DFT results

With PBEsol on HSE06 geometries, we obtain for the Al_Ga-Li_Ga associate in monoclinic gallia (charge -1, spin 1/2, on the Ga site with 4 O at a mean 1.84 Å and the Ga site with 6 O at a mean 2.00 Å, about C1 symmetry, nucleus: Ga with 6 O at 1.93 to 2.09 Å, 2.01 Å from the atom with the most spin) a ⁶⁹Ga quadrupole coupling constant of 10.9 MHz and a net unpaired spin inside the atomic Voronoi polyhedron of -0.005 electrons. With PBEsol on HSE06 geometries, we obtain for the Mn_Ga-V_N associate in gallium(III) nitride (GaN) (charge +3, spin 2, about Cs symmetry, nucleus: Ga with 4 N at 1.92 to 1.95 Å, 3.26 Å from the atom with the most spin, mean of 2 alike) a ⁶⁹Ga quadrupole coupling constant of -9.40 MHz and a net unpaired spin inside the atomic Voronoi polyhedron of 0.017 electrons.